compound & case & theory & remark & stable charge with the Fermi level at the VBM of 4H-SiC [e] & stable charge with the Fermi level at the CBM of 4H-SiC [e] \\
\hline
V_O defect in the vicinity of the polar-face 4H-SiC/nitrided SiO$_{2}$ interface & defect 5.5 Å deep in amorphous SiO$_{2}$ from interface no. 1, nitridated SiO$_{2}$ on the Si face of (0001) 4H-SiC, at a site bound to 2 Si & HISS & one site in one model; shallow levels aren't counted & 2 & 0.00 \\